Computed values

Crystal & System & Method & Remark & Bader charge of Co (ground state) [e] & Bader charge of Co (with the core hole, counting its charge) [e] & Local spin moment of Co (ground state) [μB] & Local spin moment of Co (with the core hole) [μB] \\
\hline
bare Co(0001) & surface Co atom (bonded to 9 Co, and to Cl and In of the adsorbate; 0.1 Å above the adsorbate-free surface's top heavy atom) beside reacted InCl3 (split into In (on Co) and 3 × Cl (on Co)), coverage 1.19 per nm² & r2SCAN on r2SCAN+rVV10 geometries & other products may be lower & 0.06 & -0.04 & 1.81 & 0.49 \\